{"formula": "Pu2SbP", "sg": "#123", "xc": "optB88-vdW", "net moment [μB/atom]": 2.49}
{"formula": "MoZnInF6", "sg": "#149", "xc": "r²SCAN+rVV10", "net moment [μB/atom]": 0.33}
{"formula": "UPdIn(10-10) slab", "sg": "#189", "case": "12.4 Å slab", "xc": "LDA", "net moment [μB/atom]": 0.79}
{"formula": "FeNb2O6 (ferrous niobate)", "sg": "#12", "xc": "LDA", "net moment [μB/atom]": 0.44}